| Formula | Symmetry | Functional | Result |
|---|---|---|---|
| LiPdPaTe3 | P2_1/m | r2SCAN+rVV10 | calculated minimum direct energy gap 0.48 eV; calculated fundamental gap including spin–orbit effects 0.37 eV |
| Pd2HfF8 | C2/m | DFT-r2SCAN | calculated minimum direct energy gap 2.17 eV; calculated fundamental gap including spin–orbit effects 2.08 eV |
| K5WO6 | C2/m | DFT-HSE06 | calculated minimum direct energy gap 0.74 eV |
| YMoF6 | R-3 | DFT-HSE06 | calculated minimum direct energy gap 4.65 eV |
| Ba2Ag2NiO2Se2 | I4/mmm | DFT-HSE06 | calculated minimum direct energy gap 1.52 eV |
| Ba2CmMoO6 | P-1 | DFT-HSE06 | calculated minimum direct energy gap 1.17 eV |
| PuIrH3 | P-1 | DFT-HSE06 | calculated minimum direct energy gap 0.81 eV |
| BaPtP2 | Cm | DFT-HSE06 | calculated minimum direct energy gap 0.91 eV; calculated fundamental gap including spin–orbit effects 0.19 eV; calculated SOC-corrected minimum direct gap 0.90 eV |
| NaBrF4 | I4/mcm | DFT-HSE06 | calculated minimum direct energy gap 4.85 eV; calculated fundamental gap including spin–orbit effects 4.81 eV |
| AgCd2GaSe2S2 | Cm | GW (G₀W₀@r2SCAN) | calculated minimum direct energy gap 1.15 eV; quasiparticle renormalization factor Z at the VBM 0.75; CBM quasiparticle weight Z 0.78; calculated fundamental gap including spin–orbit effects 1.13 eV; calculated SOC-corrected minimum direct gap 1.13 eV |
| Ca3ZnGe5O14 | P321 | DFT-HSE06 | calculated minimum direct energy gap 4.61 eV; calculated fundamental gap including spin–orbit effects 4.54 eV |
| NaRaPO4 | P3m1 | DFT-r2SCAN | calculated minimum direct energy gap 5.13 eV; calculated fundamental gap including spin–orbit effects 5.14 eV |